First-principles data

Calculations on the etch step (*O)3Si(OH) + HF(g) + NH3(g) → (*O)3SiF + H2O(g) + NH3(g) (HF replacing OH, with NH3 as the proton's relay) on hydroxylated α-cristobalite SiO$_{2}$(101) with 4.9 single silanols per nm² (1.63 nm² surface cell) with rev-vdW-DF2//r²SCAN+rVV10 (remark: r2SCAN+rVV10 missed its lab check on barriers; a higher saddle may lie on the way; other bonds change too; the saddle covers only a later part of the step) yield an activation energy E$_{a}$, referenced to the adsorbed state of 1.24 eV and an overall energy barrier, desorption included (largest energy rise from any state to any later state) of 1.50 eV.